Calculated properties

When orthorhombic ZnV₃O₇ in #62 is calculated with HSE06, the computed band gap is 3.35 eV.

When tetragonal MgAs₂ in #98 is calculated with HSE06, the computed band gap is 1.49 eV.

We ran r²SCAN+U on orthorhombic Sr₂GdCu₃O₇ in #47 and found that its computed band gap is 0.00 eV.

We ran r²SCAN on rhombohedral Bi₆NbO₁₂ in #148 and found that its computed band gap is 0.00 eV.

When mullite-type Bi₂Al₄O₉ is calculated with DD-r²SCANH with spin-orbit coupling, the computed band gap is 4.95 eV.

We ran HSE06 on rhombohedral Ag₃Se₄Cl in #160 and found that its computed band gap is 1.38 eV.

We ran DD-r²SCANH with spin-orbit coupling on cubic GaAl₃As₄ in #215 and found that its computed band gap is 1.99 eV. In experiments on Ga0.25Al0.75As (alloy, F-43m), the band gap is 2.0 eV (300 K, indirect, Schottky barrier photoresponse).

When cubic Ca₆ZrO₈ in #225 is calculated with an optimally tuned hybrid with spin-orbit coupling, the computed band gap is 6.94 eV.

When monoclinic Mg₂Ge₃O₈ in #12 is calculated with HSE06, the computed band gap is 5.32 eV.

We ran HSE06 on Ga6Se7 in P21/m and found that its computed band gap is 1.29 eV.

When monoclinic NaGd₂Te₃ in #12 is calculated with HSE06, the computed band gap is 0.00 eV.

When orthorhombic HfAs₂ (hafnium diarsenide) in #62 is calculated with vdW-DF-cx, the computed band gap is 0.00 eV.